Simulation summary

Compound; Space group; Method; Result
ScRhIr₂B₂; Cmmm; r2SCAN; field gradient's asymmetry (Rh) 0.69
MgMoPt₂; P4/mmm; r2SCAN; field gradient's asymmetry (Pt) 0.00
YRh2Ir; R-3m; r2SCAN; field gradient's asymmetry (Rh) 0.29
SrY₃Ir; P2₁/m; r2SCAN; "field gradient's asymmetry (Sr) 0.08; field gradient Vzz (Ir) -24.6 ×10²¹ V/m²; field gradient's asymmetry (Ir) 0.39"
La₂Au₃Ge₅; Ibam; r2SCAN; field gradient's asymmetry (La) 0.18
LiThPt₂Ga₂; P3̄m1; r2SCAN; field gradient's asymmetry (Pt) 0.00
WIr₂; Cmcm; r2SCAN; field gradient's asymmetry (W) 0.78
La₄NiAu; P2₁/m; r2SCAN; "field gradient's asymmetry (Ni) 0.42; field gradient Vzz (Au) 24.6 ×10²¹ V/m²; field gradient's asymmetry (Au) 0.57"